DFT results

Within r2SCAN meta-GGA, Ti₂LaKO₆ (#12) (uniaxial [010] strain of +2%) is found to have an average volume per atom of 17.1 Å^3/atom.

Within N12, KCu3O2 (P2) is found to have an average volume per atom of 16.0 Å^3/atom.